Crystal & Symmetry & Case & Method & Remark & Result \\
\hline
FeNi (100) surface & #5 & t_film = 8.1 Å & r2SCAN meta-GGA & - & D(E) averaged from about 0.2 eV below to about 0.2 eV above E_F 0.645 states/eV per atom; spin polarisation in the vicinity of the Fermi level -53.10 %; maximum spin magnetic moment on a single atom 3.089 Bohr magnetons \\
NiAs-type IrSn & P63/mmc & (10-10) surface, 13.8 Å film & DFT (PBE) & - & D(E) averaged from about 0.2 eV below to about 0.2 eV above E_F 0.451 states/eV per atom \\
As2CCa2Y2 (11-20) surface & #187 & t_film = 8.3 Å & DFT-LDA & doubtful & D(E) averaged from about 0.2 eV below to about 0.2 eV above E_F 0.148 states/eV per atom \\
SiTi & - & film with its surfaces parallel to the (010) planes, thickness ≈ 8 Å & DFT (PBEsol) & - & D(E) averaged from about 0.2 eV below to about 0.2 eV above E_F 0.844 states/eV per atom \\
YIr2Si2 & I4/mmm & - & DFT (PBE) & - & D(E) averaged from about 0.2 eV below to about 0.2 eV above E_F 0.336 states/eV per atom \\
Hf2S (10-10) surface & #194 & t_film = 8.8 Å & DFT (PBE) & - & D(E) averaged from about 0.2 eV below to about 0.2 eV above E_F 0.902 states/eV per atom \\
YCu2 & Imma & (100) surface, 8.5 Å film & r2SCAN meta-GGA & - & D(E) averaged from about 0.2 eV below to about 0.2 eV above E_F 0.587 states/eV per atom \\
Al2CaPb2Zr (100) surface & #107 & t_film = 4.3 Å & DFT (PBEsol) & doubtful & D(E) averaged from about 0.2 eV below to about 0.2 eV above E_F 0.705 states/eV per atom \\
Rb3Bi & P63/mmc & (0001) surface, 17.4 Å film & DFT (PBE) & - & D(E) averaged from about 0.2 eV below to about 0.2 eV above E_F 0.130 states/eV per atom \\
MnP-type PtSi (001) surface & - & t_film = 8.9 Å & optB88-vdW & - & D(E) averaged from about 0.2 eV below to about 0.2 eV above E_F 0.382 states/eV per atom \\
CoMoSi (110) surface & #216 & t_film = 9.7 Å & optB86b-vdW & doubtful & D(E) averaged from about 0.2 eV below to about 0.2 eV above E_F 0.606 states/eV per atom; spin polarisation in the vicinity of the Fermi level 5.00 % \\
Ni4W (001) surface & #87 & t_film = 3.6 Å & DFT (PBE) & - & D(E) averaged from about 0.2 eV below to about 0.2 eV above E_F 1.241 states/eV per atom \\
Ni3Ru (100) surface & #59 & t_film = 8.2 Å & DFT (PBE) & - & D(E) averaged from about 0.2 eV below to about 0.2 eV above E_F 1.706 states/eV per atom \\
BiClNb & #156 & two-dimensional (2D) nanosheet, 3L & PBE+D3(BJ) & - & D(E) averaged from about 0.2 eV below to about 0.2 eV above E_F 0.551 states/eV per atom \\
IrNiSi2 & #31 & - & DFT-LDA & - & D(E) averaged from about 0.2 eV below to about 0.2 eV above E_F 0.180 states/eV per atom \\
AlMnY (100) surface & #129 & t_film = 6.3 Å & r2SCAN meta-GGA & - & D(E) averaged from about 0.2 eV below to about 0.2 eV above E_F 0.746 states/eV per atom; spin polarisation in the vicinity of the Fermi level 3.78 %; maximum spin magnetic moment on a single atom 3.044 Bohr magnetons \\